{"compound": "bare Al(111)", "system": "recoil ejection of Al from the surface, kick 50° from the outward normal at a random open azimuth to the Al atom, which has 9 Al-Al bonds to the surface and is outermost, 0.83 nm² cell at 0 K", "method": "r²SCAN molecular dynamics", "remark": "not checked against measurements", "outward kinetic energy left to the Al once it has escaped (estimated after a recoil of 6.658 eV) [eV]": 0.28, "outward kinetic energy left to the Al once it has escaped (estimated after a recoil of 7.441 eV) [eV]": 0.94, "outward kinetic energy left to the Al once it has escaped (estimated after a recoil of 9.606 eV) [eV]": 2.52}